| formula | system | method | remark | E_onset (O K-edge, σ = 0.25 Mb) [eV] | center of gravity of the O K-edge absorption from 528 to 548 eV [eV] | position of the 1st of 2 absorption peaks at the O K edge [eV] | energy of the 2nd of 2 maxima in the oxygen K-edge X-ray absorption spectrum [eV] |
|---|---|---|---|---|---|---|---|
| amorphous 3:2:1 indium-gallium-zinc oxide | O atom (neighbours In at 2.06 Å (which has 5 O), In at 2.07 Å (6 O), In at 2.13 Å (5 O)), defect-free, quenched sample 6, 1 eV broadening, energy scale calibrated to ZnO's measured peak | r²SCAN with half a core hole | such values missed their lab check; a learned potential made the glass | 531.39 | 538.42 | 533.4 | 539.2 |